| Crystal | Symmetry | Case | Theory | Longest N–X distance (X = first-shell neighbor) [Å] | (010) out-of-plane strain [%] |
|---|---|---|---|---|---|
| MnSiN2 | Pna2_1, No. 33 | (010) in-plane biaxial strain of -0.5% | DFT (r2SCAN) | 1.747 | 0.435 |